Computed values

Calculations on the vapor-phase conversion of SiH2Cl2 and OH into SiHCl2 and H2O by an abstraction mechanism with PW6B95-D3(BJ)//ωB97X-D3(BJ) yield a reaction enthalpy at 298 K of -111.1 kJ/mol.
Calculations on the gas-phase reaction ZrCp(NMe2)3 + H2O → Zr(NMe2)3(OH) + CpH with ωB97M(2)//PBE0-D3(BJ) (remark: not checked against measurements) yield a reaction enthalpy at 298 K of 33.3 kJ/mol.
Calculations on the gas-phase reaction Al(Me-amd)(CH3)2 → Al(Me-amd) + C2H6 (Me-amd: N,N'-dimethylacetamidinate) with r2SCAN+rVV10//PBE0-D3(BJ) (remark: not checked against measurements) yield a reaction enthalpy at 298 K of 199.7 kJ/mol.
Calculations on the gas-phase reaction CH3N(CH3)CHO → HN(CH3)2 + CO with optB88-vdW//PBE0-D3(BJ) (remark: not checked against measurements) yield a reaction enthalpy at 298 K of 99.7 kJ/mol.
With r2SCAN-D4//ωB97X-D3(BJ), we obtain for the vapor-phase conversion of Pt(CH3)2 into PtH(SiH3)(CH3)2 via SiH4 oxidative addition (remark: the same calculation in ωB97M-V missed its lab check on transition metals' reaction enthalpies; a species has a lower, rearranged form; the bond is only partly broken in the product) a reaction enthalpy at 298 K of -97.6 kJ/mol.
With optB88-vdW//PBE0-D3(BJ), we obtain for the gas-phase reaction HF → F + H (remark: not checked against measurements) a reaction enthalpy at 298 K of 577.1 kJ/mol.
Calculations on the vapor-phase ligand metathesis of MoF5 with AlH3 giving MoHF4 and AlH2F with PW6B95-D3(BJ)//ωB97X-D3(BJ) (remark: not checked against measurements) yield a reaction enthalpy at 298 K of -99.1 kJ/mol.
Calculations on the gas-phase reaction SbH2(OMe) → SbH + MeOH with CCSD(T)//PBE0-D3(BJ) (remark: not checked against measurements) yield a reaction enthalpy at 298 K of 91.0 kJ/mol.
Calculations on gas-phase HI oxidative addition at the iridium center of [Ir(acac)(CO)] affording [IrH(acac)I(CO)] (acac: acetylacetonate) with ωB97M-V//ωB97X-D3(BJ) (remark: this method missed its lab check on transition metals' reaction enthalpies) yield a reaction enthalpy at 298 K of -236.5 kJ/mol, a Gibbs energy of reaction at 100 °C and 1 bar of -181.3 kJ/mol, a Gibbs energy of reaction at 200 °C and 1 bar of -166.1 kJ/mol, a Gibbs energy of reaction at 300 °C and 1 bar of -150.8 kJ/mol and a Gibbs energy of reaction at 400 °C and 1 bar of -135.6 kJ/mol.
With r2SCAN+rVV10//PBE0-D3(BJ), we obtain for the gas-phase reaction Al(N(CH3)2)F2 → AlF2 + N(CH3)2 (remark: not checked against measurements) a reaction enthalpy at 298 K of 360.5 kJ/mol.
Calculations on the gas-phase ligand exchange SiH2Cl2 + SiH2Cl2 → SiHCl3 + SiH3Cl with CCSD(T)//ωB97X-D3(BJ) (remark: not checked against measurements) yield a reaction enthalpy at 298 K of 0.2 kJ/mol.
With PBE0-D3(BJ)//ωB97X-D3(BJ), we obtain for the gas-phase reaction SiH2I2 + HCOOH → SiHI2OCHO + H2 a reaction enthalpy at 298 K of -61.4 kJ/mol.
Calculations on the vapor-phase ligand metathesis of TaBr5 with Zn(C2H5)2 giving Ta(C2H5)Br4 and Zn(C2H5)Br with PW6B95-D3(BJ)//ωB97X-D3(BJ) (remark: not checked against measurements) yield a reaction enthalpy at 298 K of -55.8 kJ/mol.
With PBE0-D3(BJ)//ωB97X-D3(BJ), we obtain for the gas-phase oxidative addition Rh(CH2CHCH2)(CO) + SiH4 → RhH(CH2CHCH2)(SiH3)(CO) (remark: the same calculation in ωB97M-V missed its lab check on transition metals' reaction enthalpies; the bond is only partly broken in the product) a reaction enthalpy at 298 K of -136.5 kJ/mol.
Calculations on the gas-phase reaction SiMe(OMe)3 + H2O → SiMe(OH)(OMe)2 + MeOH with CCSD(T)//PBE0-D3(BJ) (remark: not checked against measurements) yield a reaction enthalpy at 298 K of 3.1 kJ/mol.
With PBE0-D3(BJ)//ωB97X-D3(BJ), we obtain for the gas-phase insertion Pt(CH3)2(cod) + SiF2 → Pt(SiF2CH3)(CH3)(cod) (cod: 1,5-cyclooctadiene) (remark: the same calculation in ωB97M-V missed its lab check on transition metals' reaction enthalpies) a reaction enthalpy at 298 K of -265.1 kJ/mol.
Calculations on the vapor-phase conversion of PtCl2(CO) into PtH2Cl2(CO) via H2 oxidative addition with PBE0-D3(BJ)//ωB97X-D3(BJ) (remark: the same calculation in ωB97M-V missed its lab check on transition metals' reaction enthalpies; a species has a lower, rearranged form) yield a reaction enthalpy at 298 K of -8.5 kJ/mol.
With r2SCAN-D4//ωB97X-D3(BJ), we obtain for the gas-phase ligand exchange SiCl4 + SiH3N(CH3)2 → SiCl3N(CH3)2 + SiH3Cl (remark: not checked against measurements) a reaction enthalpy at 298 K of -30.3 kJ/mol.
With PW6B95-D3(BJ)//ωB97X-D3(BJ), we obtain for the vapor-phase ligand metathesis of TaCl5 with AlI3 giving TaCl4I and AlClI2 (remark: not checked against measurements) a reaction enthalpy at 298 K of 2.4 kJ/mol.
Calculations on the vapor-phase ligand metathesis of RuOF4 with AlCl3 giving RuOClF3 and AlCl2F with PBE0-D3(BJ)//ωB97X-D3(BJ) (remark: not checked against measurements) yield a reaction enthalpy at 298 K of -62.1 kJ/mol.
Calculations on the gas-phase abstraction SiBr4 + H → SiBr3 + HBr with CCSD(T)//ωB97X-D3(BJ) yield a reaction enthalpy at 298 K of 6.0 kJ/mol.
With PW6B95-D3(BJ)//ωB97X-D3(BJ), we obtain for the gas-phase reaction Al(CH3CH(CH3)O)(CH3)2 + Si(CH3)(OSiH3)3 → Al(CH3)3 + Si(OSiH3)3(OCH(CH3)2) (second reactant: a molecular model of a methyl; surface modeled: a low-k organosilicate) (remark: not checked against measurements) a reaction enthalpy at 298 K of 34.4 kJ/mol.
Calculations on the gas-phase reaction B(OtBu)3 + NH3 → B(NH2)(OtBu)2 + tBuOH with ωB97M(2)//PBE0-D3(BJ) (remark: not checked against measurements) yield a reaction enthalpy at 298 K of 40.5 kJ/mol.
With r2SCAN-D4//PBE0-D3(BJ), we obtain for the gas-phase reaction TeH(iPr) → TeH2 + propene (remark: not checked against measurements) a reaction enthalpy at 298 K of 88.3 kJ/mol.